1. an extra Ar atom in amorphous Ta2N, mean over cells: r²SCAN (remark: not checked against measurements; the glass itself settled at a site, which makes this unsure; the chain of hops may not join up in DFT; a most stable site has a host atom moved to another place, and a lower one may have been missed; leaves out a cell with no converged saddle; a learned potential made the glass) zero-point correction to the activation energy of diffusion 0.00 eV
2. additional Cl atom in a-W2C, averaged over cells: r²SCAN (remark: not checked against measurements; the glass itself settled at a saddle, which makes this unsure; a most stable site has a host atom moved to another place, and a lower one may have been missed; a site's energy may be too low, if the glass itself settled; a learned potential made the glass) zero-point correction to the activation energy of diffusion -0.01 eV